Task: estimate the DFT-HSE06 result for an O vacancy with added H near the interface of orthorhombic Hf0.5Zr0.5O2(100) on amorphous SiO2 (1.9 Å into the amorphous SiO2 from interface 1) (remark: one site in one model; the defect moves or rebonds away from this site; a nearby site is lower; a lower state of another sort isn't counted; the passivant doesn't stay bonded at the defect; not checked against measurements).
Answer: binding energy (positive if bound) relative to interstitial H 2.8 Å into the amorphous SiO2 (Fermi level at the VBM of orthorhombic Hf0.5Zr0.5O2) -0.43 eV